(2×1) Si0.5Ge0.5(100) with one hydrogen atom chemisorbed on each atom of the surface dimers, etch step (*Ge)(*Si)(*SiH)Ge(OH) + H2O(g) → (*Si)(*SiH)Ge(OH)2 + *GeH (H2O breaking the Ge-Ge back bond), at the Ge initially bonded to O (1.81 Å), Si (2.40 Å), Si (2.47 Å) and Ge (2.45 Å), breaking its 2.45 Å bond, 1.22 nm² cell by r2SCAN+rVV10 (remark: one random arrangement of the alloy) => length of the new Ge-O bond in the product 1.80 Å, length of the new Ge-H bond in the product 1.53 Å